DFT results

With ωB97M-V/SMD//B3LYP-D4, we obtain for the aqueous cleavage of the Si-O bond of SiH3-OSiH3 (a cluster model of hydrogen silsesquioxane) by acid hydrolysis with H3O⁺ (3 additional explicit water molecules, 1 M etchant, associative mechanism) (remark: this method missed its lab check; the change with temperature is unreliable; probably too high, as the hydronium must stay beside the bond) a Gibbs free energy barrier at 80 °C (largest rise from the reactants or any preceding minimum) of 82.6 kJ/mol, a per-bond log10 TST rate (rate in s⁻¹) for 1 M etchant at T = 80 °C of 0.7, a Gibbs free energy barrier at 160 °C (largest rise from the reactants or any preceding minimum) of 97.4 kJ/mol and a per-bond log10 TST rate (rate in s⁻¹) for 1 M etchant at T = 160 °C of 1.2.
With ωB97M-V/SMD//B3LYP-D4, we obtain for the aqueous cleavage of the Ge-O bond of Ge(OH)3-OSiH3 (a cluster model of SiGe's oxide) by HF2⁻ with NH4⁺ (3 further explicit waters, etchant at 1 mol/L, its parts already together, associative path) (remark: this method missed its lab check; the change with temperature is unreliable; the vibrations don't confirm a saddle) a Gibbs free energy barrier at 80 °C (largest rise from the reactants or any preceding minimum) of 40.4 kJ/mol and a log10 of the reaction rate per bond in 1/s from the Eyring equation at 80 °C with the preassociated etchant complex at 1 M of 6.9.